First-principles data

rock-salt AlAs [Fm-3m, cubic] was studied in r2SCAN meta-GGA, where its density of electronic states g(E) within roughly 0.4 eV on either side of the Fermi level equals 0.353 states/eV per atom.
intermetallic TaIr2Cu [I4/mmm, tetragonal] (-0.8% biaxial strain in the (001) plane) was studied in BLYP, where its density of electronic states g(E) within roughly 0.2 eV on either side of the Fermi level equals 0.550 states/eV per atom, its mean Fermi velocity ⟨vF⟩ equals 5.240 10⁵ m/s, its strain-induced change in total energy equals 1.244 meV/atom and its ⟨σ∥⟩ (tension positive) equals -1.469 GPa.
Within DFT (PBEsol), silver scandium fluoride (Ag5ScF8) [C2/m, monoclinic] is found to have a cell volume per atom of 15.4 Å^3/atom.
calcium yttrium gallium silicide (Ca2Y6Ga3Si) [I4mm, tetragonal] was studied in r²SCAN+SOC, where its heat of formation equals -0.40 eV per atom.
Within MACE-MPA-0 (machine-learned potential), Bi2 O2 Te1 [I4/mmm, tetragonal] (-0.8% biaxial strain in the (110) plane) (remark: without LO-TO splitting) is found to have a highest phonon wavenumber at q = 0 (without LO–TO splitting) of 409 1/cm.
Within HSE06 hybrid DFT, Al3 As1 N1 P1 [P3m1, trigonal] (at 8 GPa) is found to have a calculated Eg of 0.24 eV.
indium gold antimonide (In4AuSb5) [Imm2, orthorhombic] was studied in DFT-LDA, where its density of electronic states g(E) within roughly 0.4 eV on either side of the Fermi level equals 0.423 states/eV per atom.
Within r²SCAN+rVV10, barium cadmium platinum silicide (BaCd2PtSi) [I4mm, tetragonal] is found to have a density of electronic states g(E) within roughly 0.2 eV on either side of the Fermi level of 0.395 states/eV per atom.
Within DFT (PBEsol), Ba10MgCd [I4/mmm] (remark: without LO-TO splitting) is found to have a highest phonon wavenumber at q = 0 (without LO–TO splitting) of 155 1/cm.
barium strontium lead oxide (BaSrPb2O6) [I-42m, tetragonal] was studied in TASK, where its harmonic mean of the directional hole effective masses equals 0.629 mₑ.
Within r2SCAN meta-GGA, LiSbSe2 [R-3m] is found to have a conduction-band effective mass of 0.20 mₑ.
Within DFT (PBEsol), CuGeSbTe [R3m] is found to have a density of electronic states g(E) within roughly 0.2 eV on either side of the Fermi level of 0.205 states/eV per atom, a mean Fermi velocity ⟨vF⟩ of 5.254 10⁵ m/s, a Voigt–Reuss–Hill shear modulus of 21.58 GPa, a polycrystalline Young's modulus (Hill) of 57.60 GPa, an elastic stiffness coefficient c11 of 87.51 GPa and an elastic stiffness coefficient c12 of 49.42 GPa.